DFT (r2SCAN) run on hexagonal Co3 Ge1 Ti2 (P63/mmc) finished: intensity reflection coefficient at 450 nm = 60 %, intensity reflection coefficient at 550 nm = 58 %, intensity reflection coefficient at 633 nm = 57 %, intensity reflection coefficient at 650 nm = 57 %